First-principles data

PET-OMat-S+D3(BJ) (machine-learned potential) predicts that Mg<sub>2</sub>Al<sub>2</sub>Se<sub>5</sub> [P-3m1, trigonal] (under +1.5% shear between [1-100] and [0001]) has a strain energy of 0.173 meV per atom and a shear stress σ<sub>s</sub> of 0.152 GPa.

PBEsol gives LiAgAl<sub>2</sub>Se<sub>4</sub> [I-4, tetragonal] a static dielectric constant of 8.4.

r2SCAN predicts that AgCd<sub>2</sub>AlSe<sub>4</sub> [I-42m, tetragonal] has an E<sub>f</sub> of -0.75 eV atom⁻¹.

PBEsol predicts that Mg<sub>2</sub>PdAl [P4/mmm, tetragonal] has a cell volume per atom of 16.7 Å³ per atom.

MACE-MPA-0 (machine-learned potential) predicts that Ni<sub>4</sub>TiSi<sub>3</sub> [Cmm2, orthorhombic] has a G<sub>H</sub> of 38.71 GPa, a Hill Young's modulus E<sub>H</sub> of 106.7 GPa, a Poisson's ratio ν<sub>H</sub> in the Hill approximation of 0.378, a polycrystalline longitudinal sound velocity of 5.560 km s⁻¹, an isotropic aggregate V<sub>S</sub> of 2.462 km s⁻¹ and an elastic-constant Debye temperature T<sub>D</sub> of 362.1 K.

LDA predicts that ordered AmAs<sub>0.25</sub>P<sub>0.75</sub> [Pm-3m, cubic] has a density of states N(E) averaged over approximately E<sub>F</sub> ± 0.2 eV of 1.658 states/eV per atom, a spin polarization near E<sub>F</sub> of 98.55 % and a maximum atom-resolved spin moment of 5.747 Bohr magnetons.

PBEsol gives MoMnIr2 [P4/mmm] a density of 16.35 g/cm^3, an average nearest-neighbor distance of 2.676 Å, a length of lattice vector a of 3.797 Å, a lattice constant c of 3.772 Å and a ⟨d<sub>NN</sub>⟩ (Mo site, 12-fold coordination) of 2.679 Å.

PBEsol+SOC predicts that Ba<sub>2</sub>MnGa<sub>2</sub>O<sub>6</sub> [R-3m, rhombohedral] (at 5 GPa) has a magnetization M of 0.27 μB/atom.